Simulation summary

* Rb2Mg(CO3)2 [R-3m]: r2SCAN+rVV10 total magnetic moment per atom 0.0 μB per atom
* potassium orthomolybdate [I4_1/a]: r2SCAN crystal density 2.75 g/cm3, ΔE vs. competing phases 131 meV atom⁻¹, cohesive energy of the solid 4.82 eV/atom; vs observed: K2MoO4 (monoclinic, C2/m): density 3.105 g/cm³ (X-ray powder diffraction)
* GaRh4V2Zn [P4/mmm]: PBE total magnetic moment per atom 0.3 μB per atom
* F8HgPb [C2/m]: r2SCAN crystal density 6.30 g/cm3, cohesive energy of the solid 2.51 eV/atom